## LaYGe2 (Pmc21)
r²SCAN results
magnetic moment: 0.06 μ_B/atom

## GaLaZn (P6₃/mmc)
r²SCAN results
L*: 75
colour parameter a*: 3
b* coordinate in CIELAB colour space: -1
CIELAB chroma: 3

## lanthanum(III) selenate (R3̄c)
r2SCAN + SOC results
VB spin splitting: 0.00 meV
valence-band linear Rashba/Dresselhaus spin-splitting coefficient: 0.00 eV Å
conduction-band spin splitting: 0.00 meV
spin-splitting parameter α of the conduction band: 0.00 eV Å

## Ti5WRh4 (P4/mmm)
r²SCAN results
imaginary part of the interband dielectric function at 0.5 eV: 63
imaginary part of the interband dielectric function at 0.75 eV: 49
imaginary part of the interband dielectric function at 1 eV: 37
imaginary part of the interband dielectric function at 1.25 eV: 35
imaginary part of the interband dielectric function at 1.5 eV: 28
imaginary part of the interband dielectric function at 2 eV: 19

## F₁₂Mn₃NaRb₂ (P1̄)
r2SCAN+U results
EFG tensor eigenvalue Vzz for Na: 0.77 ×10²¹ V/m²
asymmetry parameter η of the Na EFG tensor: 0.86
magnitude of e²qQ/h at the Na site: 1.93 MHz
position of the highest-frequency peak in the sodium NQR spectrum: 1.08 MHz

## Ba₇Cl₄CoO₂₁V₆ (Cmcm)
r2SCAN+U results
Nv at 300 K: 4.9e+20 cm⁻³
splitting between the top valence band and the next same-spin band: 0.00 eV
energy separation between the spin-up and spin-down valence-band maxima: 0.12 eV

## Ba₂S₅SnZn (Cmc2₁)
r2SCAN+rVV10 results
single-crystal elastic constant C11: 95.8 GPa
single-crystal elastic constant C12: 27.9 GPa
single-crystal elastic constant C13: 33.3 GPa
single-crystal elastic constant C22: 58.5 GPa
single-crystal elastic constant C23: 38.2 GPa
single-crystal elastic constant C33: 64.7 GPa

## Cr₈Si₈Ta₃ (Pnma)
r²SCAN results
calculated energy band gap: 0.00 eV

## Ca₃In₅Pt (P6̄2m)
r²SCAN results
small-sphere absorption in water over the 400–700 nm range: 19 μm²/μm³
small-sphere absorption in water over the 700–1350 nm range: 4.0 μm²/μm³

## Al₂GaRhSc₃Sn₂ (Amm2)
r²SCAN results
imaginary part of the interband dielectric function at 0.5 eV: 16
imaginary part of the interband dielectric function at 0.75 eV: 14
imaginary part of the interband dielectric function at 1 eV: 20
imaginary part of the interband dielectric function at 1.25 eV: 19
imaginary part of the interband dielectric function at 1.5 eV: 21
imaginary part of the interband dielectric function at 2 eV: 19

## AlIn₂Pt₂RhZr₃ (Amm2)
r²SCAN results
imaginary part of the interband dielectric function at 0.5 eV: 21
imaginary part of the interband dielectric function at 0.75 eV: 32
imaginary part of the interband dielectric function at 1 eV: 21
imaginary part of the interband dielectric function at 1.25 eV: 19
imaginary part of the interband dielectric function at 1.5 eV: 22
imaginary part of the interband dielectric function at 2 eV: 26

## La2MgCu4Ga3 (P-4m2)
r²SCAN results
magnitude of e²qQ/h at the Mg site: 4.87 MHz
position of the highest-frequency peak in the magnesium NQR spectrum: 1.46 MHz

## F₃O₅V₃ (Cc)
HSE results
calculated minimum direct band gap: 2.09 eV

## Li₄O₆SbSc (C2)
r2SCAN shifted to the HSE06 gap results
long-wavelength index of refraction: 1.83
optical permittivity ε_opt: 3.34
optical constant n at 589 nm: 1.85
static electronic birefringence: 0.047
Δn(589 nm): 0.051
Abbe coefficient: 46

## distrontium diphosphate (C2/m)
r²SCAN results
remark: elastically unstable
single-crystal elastic constant C46: 34.2 GPa

## La2HfO5 (Cmcm)
r2SCAN + SOC results
VB spin splitting: 0.00 meV
valence-band linear Rashba/Dresselhaus spin-splitting coefficient: 0.00 eV Å
conduction-band spin splitting: 0.00 meV
spin-splitting parameter α of the conduction band: 0.00 eV Å

## TaPd6Cu (P4/mmm)
r²SCAN results
bulk modulus K: 193 GPa

## InTaS2 (P63/mmc)
r2SCAN+rVV10 results
indium 5s density of states at the Fermi energy per eV per indium atom: 0.051
indium 5p density of states at the Fermi energy per eV per indium atom: 0.38
tantalum 5d density of states at the Fermi energy per eV per tantalum atom: 0.65
sulfur 3p density of states at the Fermi energy per eV per sulfur atom: 0.14

## CuAu4Al (Cmmm)
r²SCAN results
calculated band gap including spin-orbit coupling: 0.00 eV

## AuCsS (Cmcm)
r2SCAN+rVV10 results
mean atoms-in-molecules (AIM) charge on Cs: 0.81 e
mean atoms-in-molecules (AIM) charge on Au: -0.06 e
mean atoms-in-molecules (AIM) charge on S: -0.75 e

## ordered Hf₀.₂Ti₀.₈Se₂ (P3̄m1)
HSE results
calculated energy band gap: 0.17 eV

## O₅Sr₂W (Pnma)
r²SCAN results
effective mass of electrons along the crystallographic b axis: 0.54 m0
electron effective mass along the c axis: 15 m0
electron mass parallel to the a-axis: 24 m0

## Sb₂Sc₆Se₃Te (C2/m)
r²SCAN results
real part of the relative permittivity at 633 nm: 2.4
imaginary part of the dielectric function at 633 nm: 7.6

## Ba₃NaNbO₆ (R3̄c)
r²SCAN results
band-gap shift per unit pressure: 14.5 meV/GPa
calculated derivative of the band gap with respect to ln V: -1.34 eV
calculated change in the smallest direct energy gap per unit volumetric strain: -1.34 eV
incompressibility K: 92.2 GPa